DFT results

[DFT-r2SCAN] tetragonal Cd (110) [I4/mmm], 13.6 Å film: average nearest-neighbor distance = 2.917 Å, geometric slab thickness excluding atomic radii = 11.08 Å, shortest interatomic contact = 2.917 Å
[MACE-MPA-0 (machine-learned potential)] hexagonal Co3Ga [P6_3/mmc], Ge_Ga center, 1 in 6: substitutional energy = 0.05 eV
[PBE+D3] β-InSe, ultrathin sheet, 2 layers: IP = 5.65 eV
[DFT-r2SCAN] La2Hf2O7 pyrochlore: computed bandgap = 4.92 eV; vs experimental value: La2Hf2O7 (pyrochlore, Fd-3m): optical gap 5.55 eV (film, indirect, annealed at 950 C, transmittance Tauc plot)